## HgPbSSe [P3m1]
PBEsol results
remark: doubtful
CBM effective mass: 0.15 mₑ

## TlRb₂AsO₄ [Imm2]
LDA results
remark: doubtful
CBM effective mass: 0.72 mₑ

## BiInSe [P2₁/m]
rVV10 results
CBM effective mass: 0.15 mₑ

## RbH₂SI [Pmma]
PBEsol results
CBM effective mass: 0.39 mₑ

## B₄P₂AsSb [Pmm2]
LMBJ results
CBM effective mass: 0.33 mₑ

## Sr3Y2Ag2O5Se2 [I4/mmm]
PBEsol results
CBM effective mass: 0.25 mₑ

## AlIn₂As₂P [Cm]
HLE17 results
CBM effective mass: 0.07 mₑ

## CaPb₂S₃ [P3̄m1]
PBEsol results
CBM effective mass: 0.22 mₑ

## PbHgK₂O₄ [P2/m]
HISS+SOC results
CBM effective mass: 0.36 mₑ

## K₂ZnMgF₆ [Fm3̄m]
r2SCAN results
CBM effective mass: 0.53 mₑ

## Zn₃BeSeTe₃ [R3m]
PBEsol results
CBM effective mass: 0.16 mₑ

## TlBr₂I [C2/m]
r²SCAN+rVV10 results
CBM effective mass: 0.47 mₑ

## Ga2Al3N5 [R3m]
PBEsol results
CBM effective mass: 0.24 mₑ

## SrGeSe₂ [Cm]
r²SCAN-L results
CBM effective mass: 0.55 mₑ

## Pb3Ge2S3Se2 [R3m]
OFR2 results
CBM effective mass: 0.19 mₑ

## SrH₂CdO₂Cl₂ [P3m1]
TPSS results
CBM effective mass: 0.47 mₑ